First-principles data

Formula  Space group  System  Method  Remark  Highest phonon wavenumber at q = 0 (without LO–TO splitting) [cm-1]
triclinic SnInCuTe₃Se  P1, No. 1  -  hybrid DFT (HSE06)  without LO-TO splitting  213
cubic Ru₂Si  Fm-3m, No. 225  at a pressure of 8 GPa  optB88-vdW  without LO-TO splitting  403
trigonal Ga₆Se₅S  P3m1, No. 156  -  r2SCAN+D3(BJ)  without LO-TO splitting  331
rhombohedral ZnGaInO₄  R3m, No. 160  uniaxial strain ∥ [0001]: +2%  DFT (PBEsol)  without LO-TO splitting  607
tetragonal HgK₂F₅  P4/mmm, No. 123  -  DFT (PBEsol)  without LO-TO splitting  480
hexagonal AgF  P6₃/mmc, No. 194  -  PET-OMat-S (machine-learned potential)  without LO-TO splitting  292
rhombohedral PtRu₃Sc₂  R-3m, No. 166  -  hybrid DFT (HSE06)  without LO-TO splitting  295
tetragonal NiMoTi₂  P4/mmm, No. 123  -  PET-OMAD-S (machine-learned potential)  without LO-TO splitting  297
orthorhombic Sb₃GaN₂As₂  Cmm2, No. 35  using the In₃GaN₂As₂ cell parameters  PET-OMat-S (machine-learned potential)  without LO-TO splitting  569
tetragonal Zn₂Cu₂La  I4/mmm, No. 139  +3% biaxial strain in (110), no Poisson relaxation  DFT (PBEsol)  without LO-TO splitting  174
orthorhombic In₅As₂Sb₃  Imm2, No. 44  biaxial ε_∥ = -1.5%, (001) plane  DFT (r2SCAN)  without LO-TO splitting  214
CsCl-type AlPd  -  shear strain of +3.38% between the [110] and [001] directions  HSEsol  without LO-TO splitting  261